Simulation summary

Calculations on the (100) rutile tungsten dioxide surface (5.0 Å thick film) with DFT-PBE yield a mean nearest-neighbour distance of 1.949 angstrom, a slab thickness between the outermost nuclei of 5.147 angstrom and a smallest interatomic separation of 1.948 angstrom.

Calculations on the (111) fluorite-type cobalt disilicide surface (Fm-3m, No. 225) (12.2 Å thick film) with DFT (LDA) yield a mean nearest-neighbour distance of 2.269 angstrom, a slab thickness between the outermost nuclei of 10.43 angstrom and a smallest interatomic separation of 2.258 angstrom.

Calculations on the (11-20) wurtzite aluminum antimonide surface (P63mc, No. 186) (10.9 Å thick film) with DFT-PBEsol yield a mean nearest-neighbour distance of 2.651 angstrom, a slab thickness between the outermost nuclei of 9.159 angstrom and a smallest interatomic separation of 2.623 angstrom.

Calculations on the (11-20) CaGeSi surface (R3m, No. 160) (11.8 Å thick film) with DFT-PBE yield a mean nearest-neighbour distance of 2.626 angstrom, a slab thickness between the outermost nuclei of 10.18 angstrom and a smallest interatomic separation of 2.392 angstrom.